Relaxed structures from a DFT study of W on Si's site at the 90° Shockley partial in Si (Fd-3m)

They can include metastable forms and reference structures, such as a clean host or a free molecule. Learned potentials proposed many of the starting structures, and made any amorphous part.

The defect in the dipole's cell (Si575W), relaxed in r2SCAN:
576
Lattice="18.8433 -18.9121 -0.0004 21.0148 18.9121 -0.0003 0 0 15.3992" pbc="T T T"
Si 16.437 -13.006 0.031
Si 23.08 -12.988 0.042
Si 18.656 -12.212 0.03
Si 25.253 -12.153 0.038
Si 11.927 -9.861 0.021
Si 7.478 -6.654 0.046
Si 9.709 -5.788 0.042
Si 30.72 3.341 0.02
Si 30.713 5.77 0.022
Si 32.939 6.648 0.031
Si 26.255 9.066 0.005
Si 28.496 9.859 0.027
Si 15.187 12.148 0.035
Si 21.759 12.211 0.03
Si 17.35 13 0.029
Si 23.973 13.001 0.041
Si 21 -16.15 0.088
Si 16.519 -15.369 0.062
Si 9.697 -3.37 0.065
Si 31.792 -2.867 0.113
Si 5.068 -2.746 0.099
Si 37.85 -0.401 0.114
Si 35.534 0.359 0.111
Si 35.314 2.73 0.056
Si 8.642 2.902 0.127
Si 4.333 3.571 0.095
Si 17.239 15.353 0.072
Si 23.872 15.361 0.078
Si 19.412 16.165 0.072
Si 4.734 -0.39 0.247
Si 2.476 0.405 0.168
Si 31.255 -0.588 0.362
Si 9.085 0.623 0.53
Si 11.355 0.63 1.425
Si 29.077 -0.627 1.536
Si 15.745 -0.397 1.701
Si 26.434 -3.588 1.837
Si 13.153 -3.475 1.825
Si 19.91 -3.543 1.839
Si 28.645 -2.906 1.819
Si 15.455 -2.743 1.826
Si 22.146 -2.734 1.839
Si 22.391 -0.382 1.802
Si 18.009 0.39 1.773
Si 24.636 0.421 1.787
Si 18.285 2.739 1.825
Si 11.771 2.913 1.786
Si 20.52 3.548 1.844
Si 13.986 3.597 1.807
Si 14.051 5.937 1.847
Si 15.294 -9.844 1.922
Si 21.945 -9.846 1.919
Si 28.522 -9.792 1.873
Si 17.527 -9.058 1.915
Si 10.817 -9.03 1.95
Si 24.141 -9.037 1.913
Si 30.744 -6.781 1.872
Si 17.565 -6.694 1.877
Si 24.167 -6.694 1.879
Si 32.925 -5.984 1.95
Si 13.089 -5.857 1.877
Si 19.799 -5.902 1.874
Si 26.371 -5.924 1.861
Si 24.958 2.765 1.853
Si 27.253 3.513 1.878
Si 20.631 5.907 1.875
Si 27.33 5.885 1.903
Si 29.599 6.62 1.944
Si 16.261 6.692 1.867
Si 22.863 6.703 1.888
Si 9.683 6.803 1.864
Si 16.29 9.032 1.903
Si 29.613 9.028 1.949
Si 22.901 9.066 1.919
Si 11.905 9.814 1.871
Si 18.483 9.849 1.911
Si 25.131 9.853 1.934
Si 18.451 12.203 1.946
Si 17.674 -16.146 1.992
Si 19.875 -15.353 2.001
Si 13.085 -13.025 1.962
Si 19.777 -12.997 1.961
Si 15.312 -12.215 1.953
Si 21.976 -12.2 1.959
Si 10.83 -6.623 1.955
Si 6.322 -5.885 1.977
Si 32.87 -3.653 2.014
Si 6.245 -3.511 2.013
Si 34.994 -2.758 2.008
Si 8.466 -2.646 2.026
Si 38.974 0.403 2.029
Si 31.944 2.658 1.99
Si 5.431 2.772 2.031
Si 34.168 3.514 1.983
Si 7.561 3.665 2.039
Si 7.504 5.997 1.969
Si 25.109 12.223 1.963
Si 20.644 13.005 1.956
Si 20.536 15.361 1.99
Si 22.73 16.156 2.004
Si 1.381 -0.399 2.065
Si 34.59 -0.415 2.131
Si 32.3 0.31 2.24
Si 5.797 0.424 2.2
Si 8.079 -0.308 2.388
Si 12.371 -0.303 3.422
Si 28.075 0.309 3.534
Si 14.666 0.406 3.599
Si 12.027 -2.647 3.741
Si 19.084 -0.402 3.711
Si 25.772 -0.389 3.655
Si 21.337 0.41 3.735
Si 14.993 2.75 3.725
Si 10.768 3.762 3.737
Si 18.641 -9.841 3.846
Si 25.226 -9.821 3.843
Si 14.172 -9.05 3.844
Si 20.856 -9.047 3.84
Si 27.422 -9.044 3.801
Si 14.204 -6.669 3.807
Si 20.892 -6.688 3.805
Si 27.431 -6.724 3.79
Si 29.649 -6.048 3.789
Si 16.46 -5.903 3.799
Si 23.107 -5.882 3.8
Si 29.661 -3.745 3.76
Si 16.561 -3.54 3.757
Si 23.215 -3.526 3.769
Si 18.825 -2.753 3.764
Si 25.436 -2.732 3.755
Si 28.402 2.663 3.77
Si 21.605 2.761 3.769
Si 17.219 3.531 3.752
Si 23.864 3.556 3.783
Si 17.326 5.885 3.787
Si 23.969 5.917 3.812
Si 10.776 6.068 3.778
Si 12.995 6.744 3.777
Si 19.539 6.696 3.801
Si 26.223 6.687 3.831
Si 13.003 9.066 3.798
Si 19.575 9.055 3.833
Si 15.206 9.824 3.826
Si 21.788 9.853 3.846
Si 20.991 -16.151 3.936
Si 16.55 -15.348 3.918
Si 16.454 -12.989 3.884
Si 23.076 -12.991 3.892
Si 18.669 -12.201 3.882
Si 25.25 -12.156 3.888
Si 11.933 -9.852 3.874
Si 7.478 -6.657 3.896
Si 9.709 -5.789 3.893
Si 9.696 -3.371 3.915
Si 31.794 -2.89 3.948
Si 5.064 -2.743 3.948
Si 35.354 2.762 3.92
Si 30.732 3.387 3.893
Si 4.327 3.568 3.944
Si 30.719 5.798 3.883
Si 32.951 6.661 3.886
Si 26.256 9.065 3.858
Si 28.499 9.853 3.878
Si 15.184 12.155 3.861
Si 21.758 12.214 3.878
Si 17.354 12.995 3.873
Si 23.971 13.005 3.891
Si 17.262 15.346 3.912
Si 23.867 15.365 3.928
Si 19.431 16.163 3.922
Si 37.959 -0.391 3.98
Si 2.45 0.401 4.011
Si 35.718 0.41 4.003
Si 8.641 2.902 3.978
Si 4.717 -0.389 4.093
Si 31.342 -0.606 4.267
Si 9.083 0.623 4.38
Si 11.354 0.63 5.275
Si 29.135 -0.591 5.392
Si 15.743 -0.397 5.551
Si 22.446 -0.383 5.645
Si 18.006 0.391 5.624
Si 24.72 0.407 5.615
Si 11.77 2.913 5.636
Si 28.522 -9.789 5.724
Si 30.748 -6.775 5.723
Si 17.57 -6.69 5.73
Si 24.178 -6.683 5.73
Si 13.089 -5.857 5.728
Si 19.805 -5.898 5.728
Si 26.383 -5.905 5.711
Si 26.46 -3.565 5.686
Si 13.152 -3.475 5.675
Si 19.917 -3.539 5.694
Si 28.677 -2.873 5.664
Si 15.454 -2.743 5.675
Si 22.157 -2.73 5.694
Si 18.284 2.74 5.676
Si 24.98 2.755 5.695
Si 20.518 3.55 5.694
Si 27.28 3.479 5.705
Si 13.985 3.599 5.658
Si 14.049 5.939 5.699
Si 20.63 5.909 5.724
Si 27.342 5.862 5.745
Si 16.261 6.692 5.713
Si 22.862 6.705 5.738
Si 9.682 6.805 5.715
Si 16.29 9.032 5.744
Si 11.906 9.819 5.724
Si 13.096 -13.015 5.817
Si 19.782 -12.992 5.815
Si 15.321 -12.208 5.807
Si 21.98 -12.195 5.812
Si 15.299 -9.838 5.775
Si 21.951 -9.84 5.771
Si 17.532 -9.053 5.767
Si 10.817 -9.03 5.803
Si 24.147 -9.028 5.764
Si 10.83 -6.623 5.806
Si 32.938 -5.999 5.787
Si 6.32 -5.882 5.824
Si 32.899 -3.674 5.839
Si 35.016 -2.763 5.838
Si 31.97 2.666 5.839
Si 34.186 3.527 5.842
Si 7.503 5.998 5.82
Si 29.602 6.62 5.806
Si 29.613 9.028 5.805
Si 22.899 9.068 5.768
Si 18.483 9.849 5.761
Si 25.129 9.857 5.782
Si 18.453 12.203 5.793
Si 25.107 12.227 5.812
Si 20.646 13.005 5.807
Si 20.536 15.36 5.848
Si 17.683 -16.142 5.855
Si 19.882 -15.349 5.857
Si 6.243 -3.509 5.862
Si 8.464 -2.646 5.875
Si 1.397 -0.396 5.941
Si 34.698 -0.407 5.946
Si 39.001 0.409 5.924
Si 5.428 2.773 5.88
Si 7.558 3.665 5.889
Si 22.731 16.157 5.862
Si 32.459 0.338 6.037
Si 5.788 0.424 6.046
Si 8.073 -0.308 6.235
Si 12.37 -0.304 7.271
Si 28.133 0.314 7.44
Si 14.664 0.405 7.448
Si 25.81 -0.375 7.535
Si 27.443 -6.707 7.638
Si 29.657 -6.017 7.638
Si 16.458 -5.904 7.649
Si 29.707 -3.707 7.597
Si 16.559 -3.54 7.606
Si 23.233 -3.518 7.624
Si 18.822 -2.752 7.611
Si 25.46 -2.714 7.608
Si 12.026 -2.647 7.59
Si 19.094 -0.401 7.552
Si 21.354 0.408 7.567
Si 14.993 2.749 7.573
Si 28.408 2.668 7.629
Si 21.611 2.76 7.613
Si 17.217 3.535 7.601
Si 23.872 3.549 7.622
Si 10.767 3.763 7.587
Si 17.325 5.89 7.637
Si 10.776 6.07 7.628
Si 12.994 6.749 7.63
Si 16.451 -12.995 7.739
Si 23.081 -12.985 7.744
Si 18.668 -12.203 7.736
Si 25.254 -12.148 7.739
Si 11.932 -9.857 7.726
Si 18.643 -9.842 7.698
Si 25.233 -9.812 7.694
Si 14.17 -9.053 7.696
Si 20.86 -9.044 7.693
Si 27.429 -9.03 7.652
Si 7.476 -6.652 7.744
Si 14.202 -6.671 7.658
Si 20.902 -6.685 7.658
Si 23.12 -5.874 7.654
Si 9.708 -5.787 7.742
Si 30.725 5.773 7.738
Si 23.971 5.913 7.656
Si 19.538 6.697 7.651
Si 26.224 6.682 7.668
Si 32.949 6.654 7.74
Si 13.002 9.073 7.652
Si 19.575 9.055 7.683
Si 26.256 9.062 7.7
Si 15.211 9.812 7.672
Si 21.788 9.854 7.696
Si 28.495 9.862 7.724
Si 15.198 12.138 7.695
Si 21.757 12.213 7.73
Si 17.359 12.995 7.722
Si 23.971 13.004 7.742
Si 20.999 -16.148 7.792
Si 16.543 -15.356 7.776
Si 9.695 -3.37 7.764
Si 31.851 -2.883 7.758
Si 5.066 -2.744 7.801
Si 35.346 2.744 7.784
Si 8.64 2.903 7.827
Si 30.744 3.347 7.762
Si 4.333 3.573 7.797
Si 17.252 15.346 7.764
Si 23.869 15.364 7.782
Si 19.424 16.164 7.781
Si 37.931 -0.393 7.859
Si 2.467 0.406 7.877
Si 35.669 0.386 7.909
Si 31.503 -0.576 7.974
Si 4.727 -0.388 7.951
Si 9.08 0.623 8.228
Si 11.352 0.629 9.123
Si 29.384 -0.514 9.247
Si 15.745 -0.397 9.396
Si 13.151 -3.475 9.524
Si 19.911 -3.541 9.54
Si 26.497 -3.517 9.545
Si 28.733 -2.8 9.497
Si 15.453 -2.743 9.523
Si 22.149 -2.728 9.537
Si 22.429 -0.38 9.495
Si 18.009 0.392 9.465
Si 24.698 0.409 9.464
Si 18.285 2.741 9.522
Si 24.974 2.757 9.546
Si 11.77 2.911 9.485
Si 20.521 3.549 9.539
Si 13.986 3.595 9.506
Si 14.052 5.935 9.545
Si 15.289 -9.854 9.625
Si 21.961 -9.83 9.622
Si 28.526 -9.782 9.572
Si 17.522 -9.063 9.617
Si 24.162 -9.01 9.615
Si 30.757 -6.757 9.565
Si 17.563 -6.697 9.579
Si 24.203 -6.66 9.583
Si 32.959 -6.034 9.625
Si 13.088 -5.856 9.577
Si 19.799 -5.901 9.575
Si 26.419 -5.867 9.562
Si 27.268 3.495 9.55
Si 20.631 5.908 9.572
Si 27.334 5.873 9.59
Si 29.594 6.632 9.64
Si 16.261 6.695 9.566
Si 22.863 6.703 9.583
Si 9.685 6.81 9.566
Si 16.289 9.037 9.6
Si 29.61 9.035 9.647
Si 22.9 9.066 9.617
Si 11.904 9.83 9.581
Si 18.483 9.848 9.611
Si 25.131 9.852 9.629
Si 18.45 12.201 9.646
Si 17.683 -16.145 9.709
Si 19.883 -15.347 9.709
Si 13.072 -13.056 9.668
Si 19.785 -12.99 9.667
Si 15.301 -12.231 9.658
Si 21.986 -12.187 9.663
Si 10.815 -9.028 9.65
Si 10.829 -6.622 9.655
Si 6.32 -5.883 9.676
Si 32.897 -3.724 9.656
Si 6.244 -3.51 9.713
Si 35.007 -2.764 9.702
Si 8.465 -2.646 9.725
Si 31.933 2.544 9.722
Si 5.433 2.775 9.732
Si 34.144 3.469 9.699
Si 7.562 3.669 9.741
Si 7.507 6.002 9.67
Si 25.108 12.222 9.662
Si 20.644 13.003 9.659
Si 20.534 15.359 9.7
Si 22.729 16.157 9.714
Si 1.395 -0.396 9.797
Si 34.566 -0.43 9.844
Si 38.995 0.405 9.785
Si 5.797 0.426 9.901
Si 8.079 -0.308 10.088
Si 32.23 0.144 10.054
Si 12.373 -0.304 11.119
Si 14.668 0.404 11.296
Si 28.025 0.35 11.259
Si 12.027 -2.646 11.44
Si 19.081 -0.401 11.399
Si 25.759 -0.394 11.384
Si 21.333 0.411 11.413
Si 14.995 2.749 11.422
Si 17.219 3.534 11.45
Si 10.77 3.761 11.436
Si 18.636 -9.848 11.546
Si 25.255 -9.784 11.543
Si 14.165 -9.057 11.544
Si 20.854 -9.048 11.54
Si 27.461 -8.992 11.501
Si 14.2 -6.673 11.506
Si 20.893 -6.69 11.504
Si 27.492 -6.648 11.49
Si 29.737 -5.956 11.504
Si 16.455 -5.906 11.497
Si 23.11 -5.879 11.498
Si 29.701 -3.597 11.463
Si 16.556 -3.542 11.455
Si 23.212 -3.525 11.466
Si 18.818 -2.753 11.459
Si 25.436 -2.728 11.456
W 30.443 -1.045 11.534
Si 28.38 2.687 11.479
Si 21.606 2.761 11.463
Si 23.865 3.554 11.471
Si 17.326 5.889 11.487
Si 23.969 5.916 11.506
Si 10.778 6.067 11.476
Si 12.998 6.741 11.475
Si 19.539 6.697 11.5
Si 26.223 6.684 11.52
Si 13.007 9.063 11.495
Si 19.575 9.055 11.534
Si 15.21 9.82 11.531
Si 21.789 9.852 11.546
Si 21.004 -16.144 11.641
Si 16.528 -15.368 11.624
Si 16.441 -13.007 11.587
Si 23.091 -12.973 11.593
Si 18.659 -12.21 11.584
Si 25.267 -12.129 11.588
Si 11.928 -9.859 11.573
Si 7.477 -6.655 11.595
Si 9.708 -5.788 11.592
Si 9.697 -3.37 11.614
Si 32.022 -2.855 11.634
Si 35.332 2.718 11.63
Si 30.707 3.389 11.576
Si 4.339 3.581 11.646
Si 30.704 5.797 11.57
Si 32.936 6.651 11.583
Si 26.255 9.063 11.552
Si 28.496 9.857 11.575
Si 15.188 12.15 11.57
Si 21.757 12.211 11.58
Si 17.355 12.99 11.577
Si 23.971 13.002 11.592
Si 17.244 15.338 11.62
Si 23.869 15.362 11.631
Si 19.417 16.159 11.631
Si 5.066 -2.744 11.651
Si 37.911 -0.401 11.712
Si 2.469 0.408 11.728
Si 8.643 2.902 11.677
Si 4.729 -0.389 11.801
Si 35.63 0.356 11.754
Si 9.087 0.623 12.079
Si 11.358 0.63 12.973
Si 15.743 -0.397 13.248
Si 22.402 -0.382 13.337
Si 28.867 -0.424 13.302
Si 18.005 0.392 13.317
Si 24.655 0.419 13.301
Si 11.772 2.912 13.335
Si 28.526 -9.787 13.422
Si 30.76 -6.78 13.436
Si 17.559 -6.702 13.427
Si 24.188 -6.671 13.425
Si 13.087 -5.857 13.426
Si 19.794 -5.906 13.423
Si 26.403 -5.888 13.412
Si 13.151 -3.475 13.373
Si 19.905 -3.545 13.388
Si 26.472 -3.544 13.377
Si 28.696 -2.79 13.405
Si 15.453 -2.743 13.373
Si 22.141 -2.733 13.386
Si 31.875 0.073 13.442
Si 18.284 2.74 13.373
Si 24.963 2.763 13.395
Si 20.519 3.549 13.39
Si 27.258 3.503 13.406
Si 13.988 3.596 13.356
Si 14.053 5.935 13.396
Si 20.631 5.908 13.422
Si 27.33 5.878 13.446
Si 16.262 6.694 13.417
Si 22.863 6.703 13.434
Si 9.685 6.806 13.411
Si 11.908 9.812 13.416
Si 13.052 -13.072 13.509
Si 19.782 -12.993 13.513
Si 15.286 -12.243 13.502
Si 21.982 -12.191 13.51
Si 15.281 -9.863 13.472
Si 21.956 -9.835 13.468
Si 17.516 -9.069 13.464
Si 10.814 -9.029 13.499
Si 24.156 -9.018 13.462
Si 10.829 -6.623 13.504
Si 32.946 -6.019 13.512
Si 6.322 -5.884 13.525
Si 34.994 -2.756 13.544
Si 31.864 2.525 13.486
Si 34.102 3.446 13.526
Si 7.507 6.001 13.518
Si 29.594 6.626 13.496
Si 16.289 9.037 13.454
Si 29.61 9.032 13.501
Si 22.9 9.066 13.467
Si 18.483 9.848 13.464
Si 25.131 9.852 13.48
Si 18.448 12.202 13.501
Si 25.109 12.222 13.511
Si 20.644 13.002 13.51
Si 20.532 15.357 13.548
Si 17.681 -16.149 13.552
Si 19.88 -15.35 13.556
Si 32.883 -3.701 13.603
Si 6.246 -3.511 13.562
Si 8.467 -2.646 13.575
Si 34.373 -0.457 13.6
Si 1.392 -0.399 13.643
Si 38.989 0.402 13.625
Si 5.435 2.774 13.58
Si 7.563 3.667 13.588
Si 22.728 16.155 13.561
Si 5.802 0.426 13.748
Si 8.082 -0.308 13.936
Si 12.373 -0.303 14.971
Si 14.668 0.404 15.148
Si 25.659 -0.384 15.239
Si 27.899 0.387 15.241
Si 27.425 -9.042 15.35
Si 27.433 -6.722 15.34
Si 29.649 -6.043 15.337
Si 16.455 -5.906 15.347
Si 23.106 -5.885 15.347
Si 29.673 -3.737 15.32
Si 16.556 -3.542 15.305
Si 23.21 -3.531 15.312
Si 18.819 -2.754 15.31
Si 25.433 -2.735 15.305
Si 12.028 -2.647 15.29
Si 19.08 -0.402 15.252
Si 21.332 0.41 15.269
Si 14.995 2.749 15.274
Si 28.363 2.71 15.348
Si 21.604 2.762 15.315
Si 17.219 3.532 15.301
Si 23.862 3.556 15.325
Si 10.769 3.762 15.285
Si 17.326 5.888 15.338
Si 10.777 6.069 15.326
Si 12.996 6.743 15.324
Si 13.005 9.065 15.347
Si 18.635 -9.85 15.393
Si 25.229 -9.818 15.392
Si 14.166 -9.057 15.392
Si 20.852 -9.052 15.388
Si 14.2 -6.674 15.355
Si 20.89 -6.693 15.351
Si 23.968 5.918 15.358
Si 19.54 6.695 15.351
Si 26.22 6.688 15.375
Si 19.576 9.053 15.384
Si 15.208 9.819 15.385
Si 21.789 9.851 15.396
